Calculated properties

At the HSE level, CrPO5 (Cc) shows a calculated widest gap near the Fermi level of 3.395 eV, a calculated gap between filled and empty levels of 3.395 eV and a largest spin moment on one atom of 0.905 μB.
According to HSE, a V_{Se}^0 center (next to 1 Cd and 3 Mg) in Mg2Cd2Se3Te (Cm) (32-atom host supercell) has a calculated widest gap near the Fermi level of 2.256 eV and a calculated gap between filled and empty levels of 2.256 eV.
At the ωB97X level, CaPb15Se16 (Im-3m) shows a calculated widest gap near the Fermi level of 4.486 eV and a calculated gap between filled and empty levels of 4.486 eV.
At the HSE level, Y2Sc4InN7 (Imm2) shows a calculated widest gap near the Fermi level of 1.419 eV and a calculated gap between filled and empty levels of 1.419 eV.
According to HSE12s, a neutral S vacancy (site 4 of 5) in a sheet of W3Mo2S10 (30-atom cell) has a calculated widest gap near the Fermi level of 1.464 eV and a calculated gap between filled and empty levels of 1.464 eV.
At the r2SCAN+rVV10 level, an In_{Tl} center in CaTl2O4 (Cmcm) (site fraction 1/12) shows a calculated widest gap near the Fermi level of 0.497 eV and a calculated gap between filled and empty levels of 0.497 eV.
At the HSE level, a Li_{i}^0 center in Cd2P2O7 (P-1) (44-atom host supercell) shows a calculated widest gap near the Fermi level of 4.534 eV and a calculated gap between filled and empty levels of 0.000 eV.
According to mBEEF, K4Na2AsBi (P-6m2) has a calculated widest gap near the Fermi level of 0.466 eV and a calculated gap between filled and empty levels of 0.466 eV.
According to HSE, LiLaPtSn (F-43m) has a calculated widest gap near the Fermi level of 0.910 eV and a calculated gap between filled and empty levels of 0.910 eV.
According to HSE, a Se_{Cl} center (6-fold site) in Cs2InCl5 (P4/mmm) (site fraction 1/20) has a calculated widest gap near the Fermi level of 1.867 eV, a calculated gap between filled and empty levels of 1.532 eV, a net spin moment of the cell of 1 μB and a largest spin moment on one atom of 0.531 μB.
According to HSE, a V_{Ti}^0 center in Lu2Ti2O7 (C2/m) (33-atom host supercell) has a calculated widest gap near the Fermi level of 2.344 eV, a calculated gap between filled and empty levels of 2.344 eV, a net spin moment of the cell of 4 μB and a largest spin moment on one atom of 0.851 μB.
At the HISS level, Br substituting for Cl (4-fold site) in RbLiCl2 (P4/nmm) (6.25% Br) shows a calculated widest gap near the Fermi level of 6.516 eV and a calculated gap between filled and empty levels of 6.516 eV.
According to HSE, a neutral Se vacancy (site 1 of 3) in Pb4Sn2Se3Te3 (P1) (24-atom cell) has a calculated widest gap near the Fermi level of 0.247 eV and a calculated gap between filled and empty levels of 0.247 eV.
At the GGA-PBEsol level, In4P3As (Pmm2) shows a calculated widest gap near the Fermi level of 0.287 eV and a calculated gap between filled and empty levels of 0.287 eV.
According to GGA-PBEsol, a V_{C}^0 center (site 3 of 5) in SnSi4C5 (Cm) (30-atom host supercell) has a calculated widest gap near the Fermi level of 0.881 eV and a calculated gap between filled and empty levels of 0.393 eV.
At the HISS level, a Nb_{V} center in BaHfV2O8 (P-3m1) (site fraction 1/6) shows a calculated widest gap near the Fermi level of 5.525 eV and a calculated gap between filled and empty levels of 5.525 eV.
According to CAM-B3LYP, Sb substituting for Se (site 2 of 5) in Cd4Zn2Se5Te (P3m1) (1 in 15) (remark: doubtful) has a calculated widest gap near the Fermi level of 0.910 eV, a net spin moment of the cell of 0.000 μB and a largest spin moment on one atom of 0.138 μB.
According to HSE, Ga7BAs4Sb4 (Amm2) has a calculated widest gap near the Fermi level of 0.764 eV and a calculated gap between filled and empty levels of 0.764 eV.
At the HSE level, S substituting for Se in Ca4SeTe3 (Cmmm) (1 in 4) shows a calculated widest gap near the Fermi level of 2.303 eV and a calculated gap between filled and empty levels of 2.303 eV.
At the vdW-DF level, tetragonal scheelite BiVO4 shows a calculated widest gap near the Fermi level of 2.226 eV and a calculated gap between filled and empty levels of 2.226 eV.
At the rVV10 level, a V_{S}^0 center (site 2 of 5) in HfSn3S5Se3 (Pm) (36-atom host supercell) shows a calculated widest gap near the Fermi level of 0.338 eV and a calculated gap between filled and empty levels of 0.000 eV.
According to HSEsol, a nanosheet of AlGeTe3 has a calculated widest gap near the Fermi level of 1.880 eV and a calculated gap between filled and empty levels of 1.880 eV.
At the HSE level, a neutral O vacancy (2-fold site) in CsVS2O8 (P-3) (36-atom cell) (remark: doubtful) shows a calculated widest gap near the Fermi level of 2.802 eV.
Experiment gives Al4C3 (R-3m) a band gap of 2.0 eV (approximate value). According to r2SCANh, rhombohedral Al4C3 (R-3m) has a calculated widest gap near the Fermi level of 2.259 eV and a calculated gap between filled and empty levels of 2.259 eV.